1. CoAg (space group P-3m1), Fe_Co (3-fold site), dopant: Fe, 6.25%: PBEsol average DOS within approximately ±0.4 eV of the Fermi level 0.906 states/eV per atom, maximum atom-resolved spin moment 2.687 Bohr magnetons
2. InGaAl2Sb4 (space group P-42m), neutral Sb_i, 32-atom supercell: PBEsol average DOS within approximately ±0.4 eV of the Fermi level 0.408 states/eV per atom
3. SbP (space group R3m): r2SCAN+D3(BJ) volume per atom 23.0 Å³/atom
4. TaNb4Fe (space group C2/m): r2SCAN+rVV10 calculated E_g 0.00 eV
5. NbMoS2Se2 (space group Pm), neutral V_S (site 1 of 4), pure-element reservoirs, 24-atom supercell: PET-MAD-S 1.6 (machine-learned potential) (remark: doubtful: it includes the strain energy of another functional's geometry) formation energy E_f 3.35 eV
6. Ba3Fe2O5Br2 (space group I213), F_O (4-fold site), on 1 of 10 sublattice sites: r²SCAN (remark: not the ground state) unit-cell parameter a 10.12 angstrom, average distance from the dopant site to its nearest neighbor 2.052 angstrom, ΔV_atom/V_atom 0.001 %
7. HgAsP(11-20) slab (space group P3m1), d_slab = 7.0 Å: HISS VBM depth below vacuum 5.07 eV
8. TaRuNiCu (space group Pmmm), Ti_Ta, on 1 of 8 sublattice sites: HSE06 (remark: doubtful: it includes the strain energy of another functional's geometry) substitution energy E_sub -0.64 eV
9. TiFe4In (space group F-43m), Ta_Ti, on 1 of 4 sublattice sites: PBEsol (remark: doubtful) average DOS within approximately ±0.4 eV of the Fermi level 0.802 states/eV per atom, spin polarisation in the vicinity of the Fermi level -3.16 %, total spin magnetic moment of the cell 24.42 Bohr magnetons, maximum atom-resolved spin moment 1.768 Bohr magnetons
10. TaW3S4Se4 (space group Imm2), neutral Se_S (next to 1 Ta and 2 W), pure-element reservoirs, 24-atom supercell: rVV10 formation energy E_f 0.67 eV
11. SbS2 (space group C2/m), Te substituting for Sb (site 2 of 2), 1 in 12: r2SCAN+D3(BJ) substitution energy E_sub 1.92 eV
12. RuRhAlSi (space group F-43m): HSE06 (remark: doubtful: it includes the strain energy of another functional's geometry) heat of formation -1.03 eV/atom
13. Bi2OS2 (space group C2/m): r²SCAN heat of formation -0.71 eV/atom
14. Sc3Se2S(001) slab (space group Immm), d_slab = 11.4 Å: HISS average DOS within approximately ±0.2 eV of the Fermi level 0.364 states/eV per atom
15. Ga4AlN2P3, (11-20)-oriented slab, ~7 Å thick, indexed on the ordered crystal's axes: HSE06 (remark: doubtful: this k-mesh is coarse for a metal) VBM depth below vacuum 5.91 eV
16. Nb5Ru (space group Cmmm): r²SCAN unit-cell parameter a 4.614 angstrom, lattice parameter b 13.78 angstrom, unit-cell parameter c 3.231 angstrom, mass per unit volume 9.142 g/cc, average nearest-neighbor distance ⟨d_NN⟩ 2.775 angstrom, average distance from Nb to its 8 nearest neighbors 2.818 angstrom
17. Bi3SbS6(100) slab (space group Cmc21), d_slab = 10.9 Å: sX-LDA (remark: doubtful: the cells may differ in a second way, such as a distortion that only some of them made, so their differences needn't come from the stated change) calculated E_g 2.00 eV
18. Sc2HfGe2 (space group P4/mbm), (100) surface, 3.6 Å film: HSE06 calculated E_g 0.00 eV
19. Ca2Au2Al, (100)-oriented slab, ~15 Å thick, indexed on the ordered crystal's axes: N12 WF 2.40 eV
20. PbTe2(001) slab (space group Pa-3), d_slab = 15.3 Å: PBEsol calculated E_g 0.44 eV
21. Li2TaO3 (space group C2/m), neutral V_Li (site 3 of 3), 36-atom supercell: TM total spin magnetic moment of the cell 0.982 Bohr magnetons, maximum atom-resolved spin moment 0.162 Bohr magnetons
22. Rb2PdF2Cl2 (space group Cmmm), Br_Cl, on 1 of 8 sublattice sites: r²SCAN calculated E_gap (HOMO-LUMO) 1.807 eV
23. RhPt (space group I41/amd): PBEsol average DOS within approximately ±0.4 eV of the Fermi level 1.563 states/eV per atom
24. Sc6GeTe4S (space group C2/m): HSE06 heat of formation -1.37 eV/atom
25. MgCd2HgTe4(11-20) slab (space group R3m), d_slab = 9.2 Å: WC calculated smallest direct gap 1.522 eV
26. Ga2S3 (space group I41md), Ge substituting for Ga, 1 in 16: PBEsol calculated largest energy gap near the Fermi level 1.273 eV, calculated E_gap (HOMO-LUMO) 0.193 eV; vs observed: undoped Ga2S3 (Cc): band gap 3.2 eV
27. CaNi4Si6 (space group I-42m), (001) surface, 4.2 Å film: PBEsol WF 4.84 eV
28. Pt3B (space group P6322), S_B, on 1 of 6 sublattice sites: r²SCAN average DOS within approximately ±0.4 eV of the Fermi level 0.475 states/eV per atom
29. Ag6Zn6Sn (space group C2/m), neutral Zn vacancy (site 2 of 3), 26-atom cell, from the pure elements: PET-OMat-S (machine-learned potential) formation energy E_f 0.54 eV
30. Ga5PAs3Sb (space group Imm2): PBEsol calculated E_g 0.27 eV
31. CuAsSe (space group Pnma): HSE06 (remark: doubtful: it includes the strain energy of another functional's geometry) heat of formation -0.22 eV/atom
32. CsVS3, (100)-oriented slab, about 10 Å thick, orientation given in the ordered crystal's axes, with oxygen in place of the outermost sulfur: HSE06 electron affinity 3.85 eV